Task: estimate the RPBE result for HfZrTiN3 [P3m1] (remark: doubtful: it includes the strain energy of another functional's geometry).
Answer: ΔEf -1.51 eV atom⁻¹

Task: estimate the PBE+D3(BJ) result for MgCdZnO3 [P3m1] (+2% biaxial strain in the (11-20) plane, other dimensions held).
Answer: mh* (harmonic average over directions) 1.107 m_0

Task: estimate the PET-OMAD-S (machine-learned potential) result for B2 RuAl [Pm-3m] (-4.5% uniaxial strain along [001], other dimensions held).
Answer: min. optical phonon freq. at Γ (imag. as negative) 340.4 cm-1

Q: What does PBE+D3(BJ) give for AlBN2 [P-3m1] (at 2 GPa)?
A: The effective mass of electrons is 0.68 m_0.